DFT results

PBE0-D3(BJ)//ωB97X-D3(BJ) predicts that the gas-phase dissociative electron attachment e⁻ + InMeEt → InMe + C2H5⁻ (remark: not checked against measurements) has a reaction threshold energy from thermochemistry at 0 K of 1.27 eV.

transition-state theory on optB88-vdW//r²SCAN+rVV10 predicts that H2O adsorbed on a full inhibitor layer of butanethiol (bound by BuSH → C4H9S* + ½ H2; 5.7 per nm²) on bare (0001) face of ruthenium (lateral cell area 1.57 nm², under 10 Pa of gas) (remark: r2SCAN+rVV10 missed its lab check on layers' densities and losses) has a log₁₀ of the equilibrium fractional surface coverage of the undissociated molecule at 250 °C, reactions excluded of -11.8.